- cubic diamond (C), under uniaxial strain of -2.4% in the [111] direction: DFT-LDA strain-induced change in total energy 14.78 meV/atom, stress along the uniaxial loading direction (positive for tension) -32.35 GPa
- gahnite (Al2ZnO4), -2.25% uniaxial deformation along [111], cell otherwise fixed: r2SCAN meta-GGA strain-induced change in total energy 6.258 meV/atom, stress along the uniaxial loading direction (positive for tension) -9.565 GPa
- Al3Ga2InAs6 (space group P3m1, trigonal), +3% equibiaxial strain in (0001): DFT (PBEsol) strain-induced change in total energy 19.00 meV/atom, mean in-plane stress σ∥ (positive = tensile) 4.092 GPa
- tetragonal zircon BiVO4 (space group I41/amd), +2.25% biaxial strain in the (001) plane: DFT-LDA strain-induced change in total energy 8.437 meV/atom, mean in-plane stress σ∥ (positive = tensile) 4.300 GPa